1. matlockite-type BrFPb: PBEsol crystal density 7.847 g/cm³, mean nearest-neighbour (NN) spacing 2.748 angstrom, a 4.145 angstrom, c 7.540 angstrom, mean Pb-site bond distance (CN = 4) 2.539 angstrom; vs lab value: a = 4.188, c = 7.605 Å (tetragonal)